Calculated properties

* N2 Sc1 Ti1 (space group No. 141): r2SCAN compression modulus 252 GPa